According to r2SCAN+rVV10, CoLa6Sn2 (P-62m, no. 189) has a density of states N(E) averaged over approximately EF ± 0.2 eV of 1.242 states/eV per atom.
At the PBEsol level, Co4CuPd (P-6, no. 174) (fixed Co4NiCu cell) shows a density of states N(E) averaged over approximately EF ± 0.2 eV of 0.866 states/eV per atom, a near-EF spin polarization of -68.49 %, a largest atomic spin magnetic moment of 1.652 μB, a magnetocrystalline anisotropy energy (positive for an easy axis) of 0.030 meV/atom, a K_MCA (> 0 for an easy axis) of 0.459 MJ/m³ and an orbital part of the moment on the most strongly magnetic element of 0.062 μB.
At the WC level, MgNTi3 (Pm-3m, no. 221) shows a density of states N(E) averaged over approximately EF ± 0.2 eV of 0.628 states/eV per atom.
According to r2SCAN, HfTi3Mo2Ge4 (Amm2) (on the lattice of HfZr3Mo2Ge4) has a density of states N(E) averaged over approximately EF ± 0.2 eV of 0.417 states/eV per atom.
At the r2SCAN level, Mo2S6Sn (P-3m1, no. 164) shows a density of states N(E) averaged over approximately EF ± 0.2 eV of 0.273 states/eV per atom.
At the SCAN+rVV10 level, SnTe2 (P63mc) (remark: doubtful: it relaxed to a cell whose proportions differ from the given one's by over 8%) shows a density of states N(E) averaged over approximately EF ± 0.2 eV of 0.502 states/eV per atom.
According to PBEsol, NdRu2AsP (I4mm) (on the lattice of LaRu2AsP) (remark: doubtful) has a density of states N(E) averaged over approximately EF ± 0.2 eV of 1.929 states/eV per atom and a near-EF spin polarization of 73.43 %.
At the MS-PBEl level, GeMn8 (I4/mmm, no. 139) (under biaxial strain of +1.6% in the (001) plane) shows a density of states N(E) averaged over approximately EF ± 0.2 eV of 1.009 states/eV per atom.
According to r2SCAN, Cd3Ti (Pmmn, no. 59) has a density of states N(E) averaged over approximately EF ± 0.2 eV of 0.879 states/eV per atom.
At the PBEsol level, CNNbW (Pm, no. 6) (under biaxial strain of -1% in the (001) plane) shows a density of states N(E) averaged over approximately EF ± 0.2 eV of 0.290 states/eV per atom.
At the LDA level, Pt3Ti (Pmmn, no. 59) (fixed TiNi3 cell) shows a density of states N(E) averaged over approximately EF ± 0.2 eV of 0.380 states/eV per atom.
At the r2SCAN level, C5HfSi2W2 (R3m, no. 160) (remark: doubtful: the average over energy may be far from the value at the Fermi level itself, and can even change the other way) shows a density of states N(E) averaged over approximately EF ± 0.2 eV of 0.317 states/eV per atom.
At the vdW-DF-cx level, Ba2IrRhNb2F2 (P-4m2) (on the lattice of Ba2IrRhSb2F2) shows a density of states N(E) averaged over approximately EF ± 0.2 eV of 1.059 states/eV per atom.
According to LDA, Br6CaIn (Fm-3m, no. 225) has a density of states N(E) averaged over approximately EF ± 0.2 eV of 0.917 states/eV per atom, a modulus of rigidity (Hill average) of 7.04 GPa, a Hill Young's modulus EH of 19.47 GPa, a C11 of 70.66 GPa, a C12 of 6.12 GPa and a C44 of 0.52 GPa.
According to HSE06, GaPu (I4/mmm, no. 139) has a density of states N(E) averaged over approximately EF ± 0.2 eV of 0.520 states/eV per atom, a near-EF spin polarization of 54.88 % and a largest atomic spin magnetic moment of 5.017 μB.
According to MS0, C5MoTi3V (Cm, no. 8) has a density of states N(E) averaged over approximately EF ± 0.2 eV of 0.296 states/eV per atom.
At the r2SCAN level, C3Ge2Si5 (P3m1, no. 156) shows a density of states N(E) averaged over approximately EF ± 0.2 eV of 0.155 states/eV per atom.
At the PBEsol level, AsLa2SbY (Pmc21, no. 26) shows a density of states N(E) averaged over approximately EF ± 0.2 eV of 0.958 states/eV per atom.
At the HSE03 level, MoS3Sr (Pm-3m, no. 221) shows a density of states N(E) averaged over approximately EF ± 0.2 eV of 0.458 states/eV per atom.
At the r2SCAN+SOC level, Ag2IrSc4Zn (R-3m, no. 166) (external pressure of 4 GPa) shows a density of states N(E) averaged over approximately EF ± 0.2 eV of 0.623 states/eV per atom.
At the MGGAC level, Mg2SnY3 (P-3m1, no. 164) shows a density of states N(E) averaged over approximately EF ± 0.2 eV of 0.473 states/eV per atom.
At the r2SCAN+SOC level, Cu3Se2 (R32) (at 16 GPa) shows a density of states N(E) averaged over approximately EF ± 0.2 eV of 0.740 states/eV per atom.
According to LDA, InGa2Se4 (P-42m) (+1.2% biaxial strain in the (100) plane) has a density of states N(E) averaged over approximately EF ± 0.2 eV of 0.319 states/eV per atom.
According to r2SCAN+rVV10, ordered Zr0.8Ti0.2Mg (P4/mmm, no. 123) (under biaxial strain of -1% in the (001) plane) has a density of states N(E) averaged over approximately EF ± 0.2 eV of 0.598 states/eV per atom.
At the PBEsol level, AsCoFe (P-62m, no. 189) shows a density of states N(E) averaged over approximately EF ± 0.2 eV of 0.665 states/eV per atom, a near-EF spin polarization of -71.42 %, a largest atomic spin magnetic moment of 1.971 μB, a magnetocrystalline anisotropy energy (positive for an easy axis) of -0.078 meV/atom, a K_MCA (> 0 for an easy axis) of -1.059 MJ/m³ and an orbital part of the moment on the most strongly magnetic element of 0.047 μB.
At the vdW-DF level, Ga3La2Ni4Zn (P-4m2, no. 115) shows a density of states N(E) averaged over approximately EF ± 0.2 eV of 0.791 states/eV per atom.
According to r2SCAN, Co2GeMn (Fm-3m, no. 225) (under biaxial strain of +2% in the (111) plane) has a density of states N(E) averaged over approximately EF ± 0.2 eV of 0.346 states/eV per atom, a ⟨vF⟩ of 5.170 10⁵ m/s, a near-EF spin polarization of 68.52 %, a largest atomic spin magnetic moment of 3.303 μB, a ΔE vs. the undeformed cell of 11.94 meV/atom and a mean in-plane normal stress in the tension-positive convention of 8.198 GPa. In the lab, unstrained Co2GeMn (L21, Fm-3m) shows an ordered moment of 3.6 μB (for Mn).
At the r2SCAN+SOC level, Mg4Sn3 (Immm) (+5.4% shear strain between [100] and [010]) shows a density of states N(E) averaged over approximately EF ± 0.2 eV of 0.369 states/eV per atom.
At the v2-sregTM level, lithium superoxide (LiO2) (Fm-3m, no. 225) shows a density of states N(E) averaged over approximately EF ± 0.2 eV of 0.717 states/eV per atom and a ⟨vF⟩ of 5.933 10⁵ m/s.
According to N12-SX, LuNb2Al4 (I4/mmm) (+3% biaxial strain in the (001) plane) has a density of states N(E) averaged over approximately EF ± 0.2 eV of 0.374 states/eV per atom.
According to LDA, NbAl3 (Pm-3m) has a density of states N(E) averaged over approximately EF ± 0.2 eV of 0.555 states/eV per atom and a ⟨vF⟩ of 5.301 10⁵ m/s.
At the WC level, Hf2O (P42/mnm) shows a density of states N(E) averaged over approximately EF ± 0.2 eV of 0.434 states/eV per atom.